First-principles data

When SmB5P [P4mm] is calculated with DFT-r2SCAN, the net spin moment is 0.8 Bohr magnetons per atom. When NbMoRu3Co3 [Pm] is calculated with DFT-r2SCAN, the volume per atom is 13 A^3/atom.